compound; symmetry; system; method; E_strain [meV atom⁻¹]; stress along the uniaxial loading direction (positive for tension) [GPa]
PdIn2Br4Cl2; I4/mmm; -1.5% uniaxial strain along [001]; LDA; 0.203; -0.108